Calculations on a C atom (in CF2; bonded to 2 F, and to O and Si of the surface) of reacted CF2 (turned into CHF2O (with OH from the slab, on Si)) on alpha-quartz SiO2(0001) bearing 9.7 geminal silanol groups per square nanometer (areal coverage of 0.70 per square nanometer) with PBEsol ΔSCF on r2SCAN+rVV10 geometries (remark: not checked against measurements; other products may be lower) yield a XPS chemical shift of C 1s vs. C bonded to 2 F in CF2(g) of -2.25 eV.
Calculations on the conversion of [Cu(H2O)6]²⁺ to dissolved [Cu(C4H5NO4)(H2O)3] in water with uptake of one C4H5NO4²⁻ and loss of 3 H2O (ligand, in any protonation state: iminodiacetate) with ωB97M-V/SMD//B3LYP-D4 with 12 explicit outer waters (remark: this method missed its lab check; the method's mean absolute error on like measurements is 1.8 log units; a structure keeps a stray imaginary mode) yield a log K for binding at 25 °C of 16.5 and a ΔG°_rxn(25 °C) of -94.2 kJ mol⁻¹.
With B2GP-PLYP-D3(BJ)//ωB97X-D3(BJ), we obtain for the gas-phase dissociative electron attachment e⁻ + Al(tBu)Cl2 → AlCl2 + tBu⁻ (remark: not checked against measurements) a thermochemical threshold at 0 K of 3.12 eV.
Calculations on the gas-phase dissociative electron attachment e⁻ + GeCl2Br → GeCl2⁻ + Br with r2SCAN-D4//ωB97X-D3(BJ) (remark: not checked against measurements) yield a thermochemical threshold at 0 K of 0.09 eV.
Calculations on a random distribution of interstitial carbon in cobalt (Co) in P6_3/mmc (12.0 defects per 100 lattice sites, initialized ferromagnetically) with PBEsol yield a typical spacing from one carbon atom to the closest other carbon atom of 2.70 Å, a typical interatomic distance from carbon to the closest cobalt atom of 1.82 Å and a typical spacing from one cobalt atom to the closest other cobalt atom of 2.41 Å.
Calculations on electron-impact ion-pair formation from gas-phase Mn(OH)(CO)3 producing Mn(OH)(CO)2⁻ and CO⁺ with ωB97M-V//ωB97X-D3(BJ) (remark: not checked against measurements; the double hybrid and the other functionals disagree; a ground state's spin is unsure; spin-contaminated) yield a thermochemical threshold at 0 K of 13.91 eV.
Calculations on a 5-layer stack of BN in Ab Bc Ab Ba Ab stacking (stacking order: bottom → top, anions: uppercase) with HSE06 on r2SCAN+rVV10 geometries (remark: not checked against measurements) yield a computed energy band gap of 5.62 eV.
Calculations on a magnesium dopant on a hafnium site paired with a tin dopant on a hafnium site in monoclinic hafnium oxide (defect charge of 0) with r2SCAN yield an atoms-in-molecules (AIM) charge of one oxygen atom 1.2 Å from the defect's center of -1.34 e, an atoms-in-molecules (AIM) charge of one oxygen atom 1.8 Å from the defect's center of -0.74 e, an atoms-in-molecules (AIM) charge of one oxygen atom 2.4 Å from the defect's center of -1.30 e, an atoms-in-molecules (AIM) charge of one oxygen atom 2.7 Å from the defect's center of -1.38 e, an atoms-in-molecules (AIM) charge of one oxygen atom 2.8 Å from the defect's center of -1.34 e and a Bader charge on a single O atom at 3.0 Å from the defect centre, the lower of 2 distinct values there of -1.37 e.
With HSE06 on r2SCAN+rVV10 geometries, we obtain for polar orthorhombic (Pca21) Hf0.5Zr0.5O2 with Ge on 3.12% of the cation sites (stress-free, one quasi-random Zr16Hf15GeO64 cell, uniform polarization reversal with the polar and spacer layers swapping roles) (remark: not checked against measurements; may be too low, as this method's own top may lie elsewhere; another path to the same state is lower) a ferroelectric switching barrier of 32.1 meV per formula unit.
Calculations on Se substitutional at the S site of freestanding single-layer 2H-MoS2 with dielectric-dependent range-separated hybrid r2SCAN yield a preferred charge state when the Fermi level lies at the middle of the band gap of 0.00 e and an only thermodynamically stable charge state of 0.00 e.
Calculations on bulk hexagonal (wurtzite) Ga0.67Sc0.33N (ordered alloy with zigzag chains of the rarer cation, stress-free) with PBEsol on r2SCAN+rVV10 geometries (remark: not checked against measurements) yield a computed energy band gap of 3.05 eV.
With HSE06 on r2SCAN geometries, we obtain for an O atom (bonded to 4 In; 3.13 Å from the defect) at interstitial H (charge -1; as a hydroxyl; nearest metals In at 2.6 Å, In at 2.6 Å, In at 2.8 Å, In at 2.9 Å and In at 3.0 Å) in non-crystalline In2O3 (remark: such values missed their lab check; a learned potential made the glass; it may ionize in a larger cell; metals trap two of the electrons, and in HSE06 such forms are almost never as stable as charge +1; includes a lasting rearrangement of the glass) a C_Q (e²qQ/h) of ¹⁷O of -2.47 MHz.
With LAK on r2SCAN geometries, we obtain for an O atom (bonded to 3 In and 1 Zn; 3.03 Å from the defect) at an O vacancy (charge +2; the missing O was bonded to 1 In, 1 Ga and 2 Zn; nearest metals Zn at 2.2 Å, Zn at 2.4 Å, In at 2.4 Å, Ga at 3.0 Å and In at 3.6 Å) in non-crystalline InGaZnO4 (remark: such values missed their lab check; a learned potential made the glass; includes a lasting rearrangement of the glass; the sign means little, as η is near 1) a C_Q (e²qQ/h) of ¹⁷O of -1.15 MHz.
With ωB97M-V/C-PCM//B3LYP-D4, we obtain for the aqueous cleavage of the Si-N bond of Si(OH)3-NHSiH3 (a cluster model of silicon nitride) by acid hydrolysis with H3O⁺ (3 further explicit waters, etchant at 1 mol/L, associative path) (remark: this method missed its lab check; in ωB97M-V/SMD it lies below a neighboring minimum, so is no barrier from that side) a Gibbs free energy of the second transition state (H transfer) relative to the separated reactants at 25 °C of 28.4 kJ mol⁻¹.
Calculations on a-InSiZnO_x (In:Si:Zn = 3:1:2) with r2SCAN (remark: a learned potential made the glass; not checked against measurements) yield a fraction of silicon atoms in 4-fold coordination of 100 %.
Calculations on a-In-Ga-Zn-O (In:Ga:Zn = 4:2:3) containing an O_i defect (peroxide-type site, coordination in charge state 0: O_a (Ga 1.92 Å, Zn 2.08 Å), O_b (Zn 1.94 Å, Zn 1.99 Å), Fermi level: CBM, reference: ½O2) with HSE06 (relaxed in HSE06) (remark: a learned potential made the glass; not checked against measurements, and a related check on crystals missed; one site in one model) yield an E_f (q = 0) of 1.07 eV, an E_f (q = -1) of 0.64 eV and an E_f (q = -2) of -0.62 eV.